DFT results

LDA gives O3-KCrS<sub>2</sub> a largest spin moment on one atom of 3.303 μB. Experimentally, it has an ordered moment of 3.04 μB (for Cr, powder neutron diffraction).